First-principles data

Calculations on the (10$\bar{1}$0) hexagonal cadmium(II) selenide surface (film thickness 7.5 Å) with PBE yield a valence band maximum below the vacuum level of 5.64 eV. When CdSe (P63mc) is measured, the ionisation energy is 6.65 eV.
Calculations on a sheet of CdBrI in P3m1 (2 layers) with r2SCAN+rVV10 (remark: doubtful) yield a valence band maximum below the vacuum level of 6.82 eV.